Calculated properties

L12 Ir3Ta (r2SCAN structure) was studied in HSE06 + Boltzmann transport with a constant mean free path (remark: the same calculation in r2SCAN missed its lab check), where its apparent Hall density at T = 295 K based on the magnitude of the average R_H equals 14.7 ×10²² cm⁻³ and its μ_H(295 K) per nm of mean free path equals 0.278 cm²/(V s).

Within r2SCAN + spin-orbit coupling + Boltzmann transport with a constant mean free path, L12 Pd3Sc (space group Pm-3m) (r2SCAN structure) (remark: the same calculation in r2SCAN missed its lab check) is found to have an apparent Hall density at T = 295 K based on the magnitude of the average R_H of 2.38 ×10²² cm⁻³ and a μ_H(295 K) per nm of mean free path of 2.16 cm²/(V s).

Within HSE06 + Boltzmann transport with a constant mean free path, intermetallic CaAuIn (space group Pnma) (r2SCAN structure, axes b < a < c) (remark: the same calculation in r2SCAN missed its lab check) is found to have an apparent Hall density at T = 295 K based on the magnitude of the average R_H of 2.32 ×10²² cm⁻³ and a μ_H(295 K) per nm of mean free path of 1.25 cm²/(V s).

Within r2SCAN + Boltzmann transport with a constant mean free path, ZrRuAs (zirconium ruthenium arsenide) (space group P-62m) (r2SCAN structure) (remark: this method missed its lab check; so anisotropic that a polycrystal's value can lie far from the mean) is found to have an apparent Hall density at T = 295 K based on the magnitude of the average R_H of 0.927 ×10²² cm⁻³ and a μ_H(295 K) per nm of mean free path of 4.20 cm²/(V s).

211 MAX phase AlCTa2 (r2SCAN structure) was studied in LAK + Boltzmann transport with a constant mean free path (remark: the same calculation in r2SCAN missed its lab check; so anisotropic that a polycrystal's value can lie far from the mean), where its apparent Hall density at T = 295 K based on the magnitude of the average R_H equals 1.79 ×10²² cm⁻³ and its μ_H(295 K) per nm of mean free path equals 2.47 cm²/(V s).

Within PBEsol + Boltzmann transport with a constant mean free path, BCMo2 (space group Cmcm) (r2SCAN structure, axes c < a < b) (remark: the same calculation in r2SCAN missed its lab check; the lattice has imaginary phonons at 295 K in one or more functionals; so anisotropic that a polycrystal's value can lie far from the mean) is found to have an apparent Hall density at T = 295 K based on the magnitude of the average R_H of 3.16 ×10²² cm⁻³ and a μ_H(295 K) per nm of mean free path of 1.76 cm²/(V s).

Within r2SCAN + spin-orbit coupling + Boltzmann transport with a constant mean free path, Rh3Te4 (rhodium telluride) (space group C2/m) (r2SCAN structure, axes b < c < a) (remark: the same calculation in r2SCAN missed its lab check) is found to have an apparent Hall density at T = 295 K based on the magnitude of the average R_H of 1.32 ×10²² cm⁻³ and a μ_H(295 K) per nm of mean free path of 2.05 cm²/(V s).

Ba3Ge5 (barium germanide) (space group Cmcm) (r2SCAN structure, axes b < a < c) was studied in r2SCAN + spin-orbit coupling + Boltzmann transport with a constant mean free path (remark: the same calculation in r2SCAN missed its lab check), where its apparent Hall density at T = 295 K based on the magnitude of the average R_H equals 2.48 ×10²² cm⁻³ and its μ_H(295 K) per nm of mean free path equals 0.678 cm²/(V s).

SrPd2Ge2 (strontium palladium germanide) (space group I4/mmm) (r2SCAN structure) was studied in r2SCAN + spin-orbit coupling + Boltzmann transport with a constant mean free path (remark: the same calculation in r2SCAN missed its lab check), where its apparent Hall density at T = 295 K based on the magnitude of the average R_H equals 17.5 ×10²² cm⁻³ and its μ_H(295 K) per nm of mean free path equals 0.315 cm²/(V s).

NaAlGe (sodium aluminum germanide) (space group P4/nmm) (r2SCAN structure) was studied in PBEsol + Boltzmann transport with a constant mean free path (remark: the same calculation in r2SCAN missed its lab check; so anisotropic that a polycrystal's value can lie far from the mean), where its apparent Hall density at T = 295 K based on the magnitude of the average R_H equals 0.0855 ×10²² cm⁻³ and its μ_H(295 K) per nm of mean free path equals 11.9 cm²/(V s).

Within PBEsol + Boltzmann transport with a constant mean free path, LaIr2Si2 (space group I4/mmm) (r2SCAN structure) (remark: the same calculation in r2SCAN missed its lab check; so anisotropic that a polycrystal's value can lie far from the mean) is found to have an apparent Hall density at T = 295 K based on the magnitude of the average R_H of 2.72 ×10²² cm⁻³ and a μ_H(295 K) per nm of mean free path of 1.25 cm²/(V s).

Within PBEsol + Boltzmann transport with a constant mean free path, rock-salt YP (space group Fm-3m) (r2SCAN structure) (remark: the same calculation in r2SCAN missed its lab check) is found to have an apparent Hall density at T = 295 K based on the magnitude of the average R_H of 0.714 ×10²² cm⁻³ and a μ_H(295 K) per nm of mean free path of 1.42 cm²/(V s).

intermetallic Zr9Pt11 (space group I4/m) (r2SCAN structure) was studied in HSE06 + Boltzmann transport with a constant mean free path (remark: the same calculation in r2SCAN missed its lab check; the mean Hall coefficient's sign depends on the scattering that is assumed), where its apparent Hall density at T = 295 K based on the magnitude of the average R_H equals 2.09 ×10²² cm⁻³ and its μ_H(295 K) per nm of mean free path equals 1.12 cm²/(V s).

intermetallic Ba5Ga5Pb (space group P-6m2) (r2SCAN structure) was studied in PBEsol + Boltzmann transport with a constant mean free path (remark: the same calculation in r2SCAN missed its lab check; may not be converged), where its apparent Hall density at T = 295 K based on the magnitude of the average R_H equals 0.575 ×10²² cm⁻³ and its μ_H(295 K) per nm of mean free path equals 2.93 cm²/(V s).

Within r2SCAN + spin-orbit coupling + Boltzmann transport with a constant mean free path, LaRhSi (lanthanum rhodium silicide) (space group P2_13) (r2SCAN structure) (remark: the same calculation in r2SCAN missed its lab check) is found to have an apparent Hall density at T = 295 K based on the magnitude of the average R_H of 0.592 ×10²² cm⁻³ and a μ_H(295 K) per nm of mean free path of 2.76 cm²/(V s).

Within HSE06 + Boltzmann transport with a constant mean free path, Ni3Ti-type HfPd3 (r2SCAN structure) (remark: the same calculation in r2SCAN missed its lab check) is found to have an apparent Hall density at T = 295 K based on the magnitude of the average R_H of 1.94 ×10²² cm⁻³ and a μ_H(295 K) per nm of mean free path of 0.874 cm²/(V s).